First-principles data

Calculations on a surface Ru atom (bonded to 9 Ru, and to C of the adsorbate; 1.2 Å below the adsorbate-free surface's top heavy atom; one of 2 alike) beside intact adsorbed NiCp2 on Ru(0001)-p(2×2)-O (θ = 1/4, hcp sites) (0.99 nm⁻² coverage) with RPBE ΔSCF on r²SCAN+rVV10 geometries (remark: its lab check passed, but had no case like this; partly dissociated, with a bond stretched by over 18%) yield a Ru 3d5/2 binding energy (referenced to the Fermi level, calibrated to one measured line) of 279.60 eV and a ΔEB(Ru 3d5/2) relative to the substrate line of -0.40 eV.